Computed values

* c-In2O3, Sn_In-Mg_In complex, charge +1, spin 1/2, on the In site with 6 O at a mean 2.18 Å and the In site with 6 O at a mean 2.19 Å, about C1 symmetry, nucleus: In with 5 O at 2.09 to 2.19 Å, 2.6 Å from the atom with the most spin: DD-PBE0 on HSE06 geometries e²Qq/h of ¹¹⁵In -123 MHz, spin-up minus spin-down electron count in the atom's Voronoi cell -0.004 electrons